According to r²SCAN, the (O_C + V_Si) complex in 4H-SiC (ground-state configuration in each charge state) (remark: not checked against measurements) has a (+1/0) defect level above the top of the valence band of 0.63 eV, a pressure derivative of the (+1/0) level position above the valence-band maximum of -7 meV/GPa and a pressure coefficient of EC − ε(+1/0) of 9 meV/GPa. According to CCSD(T)//PBE0-D3(BJ), the gas-phase reaction Y(SiH3)3 → Y(SiH3)2 + SiH3 (remark: not checked against measurements) has a bond-breaking enthalpy at 298 K of 242.6 kJ mol⁻¹. At the RPBE//r²SCAN+rVV10 level, the reaction O-Zr(C5H5)(NMe2)2* + O3 → O-Zr(NMe2)2(C5H5O3)* (oxidant's insertion; following O-H* + ZrCp(NMe2)3 → O-Zr(C5H5)(NMe2)2* + HNMe2; the grafted Zr is bonded to one O of the surface) on alpha-cristobalite SiO2 (101) surface, single silanol coverage 4.9 /nm² (1.63 nm² supercell) (remark: not checked against measurements; an electron probably moves on adsorption; the surface has already gained unpaired spins) shows a precursor-state adsorption energy before reaction (negative = bound) of -0.35 eV. At the r²SCAN+rVV10 level, a surface W atom (bonded to 10 W, and to Mo and Cl of the adsorbate; level with the adsorbate-free surface's top heavy atom; one of 2 alike) beside the adsorbed product of the step MoCl5 → MoCl4* + Cl* on clean W(110) (areal coverage of 0.88 per square nanometer) (remark: the product may have lower forms) shows a shortest W–W bond length of 2.67 Å, a maximum W–W bond length of 3.19 Å, a d(W–Mo_ads) of 2.50 Å and a d(W–Cl_ads) of 2.52 Å. At the LAK on r²SCAN geometries level, a Ga atom (bonded to 4 O at 1.80 to 1.88 Å) (the lower in coupling of 2 such) in low-density non-crystalline InGaZnO4 (mass density 4.75 g/cm³) (pristine, quenched model 4) (remark: such values missed their lab check; a learned potential made the glass) shows a gallium-71 quadrupolar coupling C_Q of -18.3 MHz. At the r²SCAN level, substitutional F at the O site in a-InGaZnO with In:Ga:Zn = 2:1:1 (charge -1, as a fluoride ion, with two electrons trapped near it, with F bonded to Ga at 1.93 Å, Ga at 1.94 Å, Zn at 2.41 Å) (remark: a learned potential made the glass) shows a wavenumber of the highest harmonic normal mode of the defect in a frozen host of 447 1/cm and a Bader charge q_Bader of that F of -0.80 e. At the PBE0-D3(BJ) level, the gas-phase reaction Cu(hfac) → Cu + hfac (hfac: hexafluoroacetylacetonato) shows a reactant Cu-O distance to the leaving group of 1.897 Å, a total WMBO to the leaving ligand of 0.55, a Q_Bader(L), L = leaving ligand, reactant geometry of -0.74 e and a vertical bond dissociation energy, electronic energy only of 395 kJ mol⁻¹. At the dielectric-dependent range-separated hybrid r²SCAN level, Se on S's site in free-standing monolayer MoSSe (Janus 2H) shows a favoured charge state q for EF in the middle of the gap of 0.00 e and a sole stable charge state of 0.00 e. At the HSE06 level, a Li_Hf center in monoclinic HfO2 (space group P2_1/c) (charge -2, spin 1/2, about C1 symmetry, nucleus: Hf with 7 O at 2.03 to 2.22 Å, 2.14 Å from the atom with the most spin) (remark: this charge is never the stable one; the isotropic part lacks core polarization) shows an A_iso(¹⁷⁷Hf) of -21.4 MHz and a ¹⁷⁷Hf anisotropic hyperfine parameter b (A∥ = a + 2b) of -0.91 MHz. According to optB88-vdW//rev-vdW-DF2, the RuH2(PF3)2 adsorbate on the aluminum-terminated (100) face of RuAl already covered by 7.4 additional aluminum atoms per square nanometer (supercell area of 1.07 nm²) (remark: the same calculation in rev-vdW-DF2 missed its lab check on clean surfaces) has a ΔEf [Ru(s), HF(g), PH3(g), H2(g) reference] of -6.70 eV. According to PBEsol on HSE06 geometries, P on N's site in wurtzite GaN (space group P63mc) (charge +1, spin 1/2, about C1 symmetry, nucleus: Ga with 4 N at 1.92 to 1.97 Å, 4.98 Å from the atom with the most spin) has a ⁶⁹Ga quadrupole coupling constant of 8.92 MHz and a Voronoi spin population of the atom of 0.004 electrons. At the PBEsol on r²SCAN+rVV10 geometries level, rock-salt MgO with 4 Be for Mg in 16 formula units (one quasi-random cell, (111) film at 0% biaxial strain, space group P1, pseudocubic axes a ≤ b ≤ c) (remark: this method missed its lab check; for one orientation of the dopants) shows an electronic dielectric constant along a of 3.17, an ε^∞_bb of 3.18 and a cc component of the high-frequency dielectric tensor ε∞ of 3.17. According to rev-vdW-DF2//r²SCAN+rVV10, the reaction Ni* + 2 Cl* + DME(g) → Ni vacancy + NiCl2(DME)(g) (DME = 1,2-dimethoxyethane) at a top Ni atom (originally bonded to 5 Cl) on NiCl2(10-14) (1.44 nm² cell) (remark: not checked against measurements) has an overall ΔE per removed atom of 1.86 eV. According to transition-state theory on optB88-vdW//r²SCAN+rVV10, the reaction [C5H5N]* + Ru(tmm)(CO)3 → [C5H5N]Ru(tmm)(CO)2* + CO (Ru(tmm)(CO)3 = tricarbonyl(trimethylenemethane)ruthenium) at a full inhibitor layer of pyridine (bound by pyridine → pyridine*; 2.5 per nm²) on clean Ru(0001) (A = 1.57 nm², P = 10 Pa) (remark: not checked against measurements; an unconfirmed saddle; with estimated vibrations) has a lg(r_net / s⁻¹) per site, competing pathways excluded, T = 150 °C of -13.3, a lg(r_net / s⁻¹) per site, competing pathways excluded, T = 250 °C of -11.0 and a lg(r_net / s⁻¹) per site, competing pathways excluded, T = 350 °C of -9.4. At the B3LYP-D4/C-PCM level, the transition state in the aqueous cleavage of the Ge-Si bond of GeH2(SiH3)-SiH3 (a cluster model of SiGe) by H3PO4 (3 further explicit waters, etchant at 1 mol/L, direct path with no adduct; at this point: Ge-O forms, Ge-Si breaks and 3 H transfers) shows a Ge–Si_LG distance (LG: leaving group) of 3.155 Å, an imaginary frequency (absolute value) of 548 1/cm, a germanium–oxygen separation along the forming bond of 1.966 Å and an entering group–reaction centre–leaving group angle of 173 deg. According to scalar-relativistic MP2, a two-atom system of uncharged Ru and Rh in free space (lowest electronic state found, head-on collision, vs. center-of-mass energy) (remark: not checked against measurements) has a distance of closest approach at 100 eV of 1.119 Å, a distance of closest approach at 300 eV of 0.910 Å, a distance of closest approach at 1000 eV of 0.690 Å and a distance of closest approach at 3000 eV of 0.491 Å.